We ran r²SCAN on BiPdSbO6 [P-31c] (at 600 K) and found that its 3rd-order/2nd-order force ratio in percent for thermal displacements with classical statistics is 19, its percent of heat-carrying phonon scattering due to four-phonon processes is 12 and its tunnelling contribution as a percentage of thermal conductivity is 14.

We ran r²SCAN on Ca2GeO4 [P2_1/c] and found that its high-frequency edge of the phonon DOS is 869 cm-1, its highest longitudinal-optic mode frequency at the Brillouin zone centre is 869 cm-1, its centroid of the phonon DOS is 345 cm-1, its equivalent Debye temperature for the first phonon frequency moment is 661 K, its maximum phonon gap width Δω_max is 196 cm-1 and its vibrational energy at 0 K is 64.1 meV per atom.